DFT results

SbNSe (P2₁/c, monoclinic)
functional: r²SCAN+rVV10
shortest N–N distance: 1.09 angstrom
shortest Sb–Se distance: 2.56 angstrom

Sr2Au4ZnGe3 (P-4m2)
functional: r²SCAN
shortest Au–Ge distance: 2.55 angstrom
shortest Au–Zn distance: 2.61 angstrom
shortest Sr–Ge distance: 3.40 angstrom

LaPdSi3 (I4mm)
functional: r²SCAN
shortest Pd–Si distance: 2.44 angstrom
shortest La–Si distance: 3.18 angstrom

LaMnNiSi₂ (I-4m2, tetragonal)
functional: r²SCAN
shortest Mn–Si distance: 2.43 angstrom
shortest Ni–Si distance: 2.43 angstrom
shortest La–Si distance: 3.19 angstrom

Rh₂SiBi (Pmc2₁, orthorhombic)
functional: r²SCAN
shortest Rh–Si distance: 2.28 angstrom
shortest Rh–Bi distance: 2.69 angstrom

K2TcBrCl5 (I4mm)
functional: r²SCAN+rVV10
shortest Tc–Cl distance: 2.36 angstrom
shortest Tc–Br distance: 2.50 angstrom
shortest K–Br distance: 3.46 angstrom

Ni₃AuN (Pm-3m, cubic)
functional: r²SCAN
shortest Ni–N distance: 1.90 angstrom
shortest Ni–Au distance: 2.69 angstrom

MgZr₅Co₆ (Immm, orthorhombic)
functional: r²SCAN
shortest Zr–Co distance: 2.70 angstrom
shortest Mg–Co distance: 2.81 angstrom

Tl2AsCl5 (I4mm)
functional: r²SCAN+rVV10
shortest As–Cl distance: 2.18 angstrom
shortest Tl–Cl distance: 3.33 angstrom

Ta₆Mo₅Ni (Immm, orthorhombic)
functional: r²SCAN
shortest Ta–Mo distance: 2.73 angstrom
shortest Ta–Ni distance: 2.78 angstrom

Hf2RhPt5 (Pbam)
functional: r²SCAN
shortest Hf–Rh distance: 2.78 angstrom
shortest Hf–Pt distance: 2.79 angstrom
shortest Pt–Pt distance: 2.81 angstrom

K3CdNp2O9 (P3m1)
functional: r²SCAN+U
shortest Np–O distance: 1.96 angstrom
shortest Cd–O distance: 2.26 angstrom
shortest K–O distance: 2.94 angstrom

TaV₅Mo₄ (P4/mmm, tetragonal)
functional: r²SCAN
shortest V–Mo distance: 2.62 angstrom
shortest Ta–V distance: 2.74 angstrom

Tl2GaSnSe4 (C2)
functional: r²SCAN+rVV10
shortest Ga–Se distance: 2.42 angstrom
shortest Sn–Se distance: 2.67 angstrom
shortest Tl–Se distance: 2.91 angstrom

WCr3B2 (Fmm2)
functional: r²SCAN
shortest B–B distance: 2.20 angstrom
shortest Cr–B distance: 2.23 angstrom
shortest W–B distance: 2.27 angstrom

La3BiS6 (R-3)
functional: r²SCAN+rVV10
shortest Bi–S distance: 2.76 angstrom
shortest La–S distance: 2.85 angstrom